With r2SCAN with semicore states, we obtain for a Ga atom (bonded to 4 O at 1.82 to 1.88 Å) (the higher in coupling of 2 such) in InGaZnO$_{4}$ quenched into the amorphous state at 3 K ps⁻¹ (pristine, quenched model 8) (remark: such values missed their lab check; a learned potential made the glass) a ⁷¹Ga quadrupole coupling constant (C_Q) of 18.8 MHz.